Computed values

ordered Cd₀.₅Zn₀.₅O, (112̄0)-oriented film, thickness ≈ 8 Å, indices referred to the ordered cell, Hg substituted for the outermost Cd by HSE06@PBE -> calculated smallest valence-to-conduction band gap at the same k-point 2.307 eV
YSc3AlN5 (R3m), neutral N interstitial, 30-atom cell, from the pure elements by r2SCAN+D3(BJ)+SOC (remark: doubtful: it includes the strain energy of another functional's geometry) -> formation enthalpy 2.7 eV